Simulation summary

gas-phase reaction ZrCp2(OMe)2 → ZrCp2(OMe) + OMe by a collision-limit estimate on r2SCAN-D4//PBE0-D3(BJ) (remark: not checked against measurements) → maximum possible log10 k∞ at 200 °C, k∞ in s⁻¹ -22.2, maximum possible log10 k∞ at 300 °C, k∞ in s⁻¹ -15.0, maximum possible log10 k∞ at 400 °C, k∞ in s⁻¹ -10.0
gas-phase reaction CrO2(OH)2 → CrO2(OH) + OH by a collision-limit estimate on ωB97M-V//PBE0-D3(BJ) (remark: not checked against measurements; unsure, as CCSD(T) disagrees) → maximum possible log10 k∞ at 200 °C, k∞ in s⁻¹ -15.4, maximum possible log10 k∞ at 300 °C, k∞ in s⁻¹ -9.5, maximum possible log10 k∞ at 400 °C, k∞ in s⁻¹ -5.3